Simulation summary

With HSE06, we obtain for palmierite-type Ba3Nb2O8 (space group R-3m) a calculated maximum bandgap in the neighbourhood of the Fermi energy of 6.215 eV and a calculated energy of the lowest unoccupied state relative to the highest occupied state of 6.215 eV.
With rev-vdW-DF2, we obtain for Bi2SeSCl2 (space group Pmc21) a volume per atom of 27 Å^3/atom.
With r²SCAN+D3(BJ), we obtain for Al4TeSeS2 (space group Cm) an enthalpy of formation of -0.8 eV atom⁻¹.
With SevenNet-0 (machine-learned potential), we obtain for Ni$_5$Ga$_2$Si (space group I4/mmm) (remark: without LO-TO splitting) a top zone-centre optical mode of 272 cm^-1.
Measurements on ZnTe (zinc blende, F-43m) find a band gap of 2.25 eV. With WC, we obtain for ZnTe (space group C222) a calculated energy gap of 0.3 eV.
Calculations on a $\mathrm{Ge_{Nb}}$ center in cubic perovskite BaNbO$_3$ (space group Pm$\bar{3}$m) (25% Ge substitution) with SCAN yield a density of states N(E) averaged over approximately E$_F$ ± 0.4 eV of 0.297 states/eV per atom.
With PBEsol, we obtain for TiPdNiAl (space group F$\bar{4}$3m) a wavenumber of the lowest-lying optical phonon at the Brillouin zone centre (negative if imaginary) of 85.70 cm^-1.
With r²SCAN-L, we obtain for SnHgMg$_2$S$_3$Te (space group Imm2) a density of states N(E) averaged over approximately E$_F$ ± 0.4 eV of 0.142 states/eV per atom.
With r²SCAN, we obtain for oxygen incorporated on the fluorine sublattice (3-fold site) in β-ThNa2F6 (site fraction 1/18) a substitution energy of 4.1 eV.
Calculations on Ru4SeCl9Br2 (space group P1) (middle pair) with r²SCAN+D3(BJ) yield a minimum distance between the two selenium atoms of 5.109 angstrom.
Calculations on a $\mathrm{Tl_{Sn}}$ center in Sn$_2$TiO$_4$ (space group P4$_2$/mbc) (1/8 substitution) with r²SCAN yield a unit-cell parameter c of 5.945 angstrom, an average distance from the dopant site to its 3 nearest neighbors of 2.480 angstrom and a ΔV$_{atom}$/V$_{atom}$ of -1.322 %.
With r²SCAN+rVV10, we obtain for a $\mathrm{Fe_{Co}}$ center in ScCoSn$_4$ (space group Fmmm) (1/4 substitution) (remark: doubtful: the cells may be in different spin or electronic states, so their differences needn't come from the stated change) a density of states N(E) averaged over approximately E$_F$ ± 0.4 eV of 0.483 states/eV per atom.
With PBEsol, we obtain for NbPtCu2Ni2 (space group Imm2) an enthalpy of formation of -0.3 eV atom⁻¹.
With r²SCAN, we obtain for Mg$_5$Al$_9$ (space group R$\bar{3}$m) a lattice constant a of 5.358 angstrom and a unit-cell parameter c of 32.18 angstrom.
With rVV10, we obtain for a 2D sheet of Bi$_2$SSeI$_2$ (space group Pm) (3-layer) (remark: doubtful) an EA of 4.7 eV.
Calculations on the (11-20) surface of PtPdNi2 (space group R3m) (8.0 Å film) with EAM (force field) yield a surface energy per unit area of 2.1 J/m².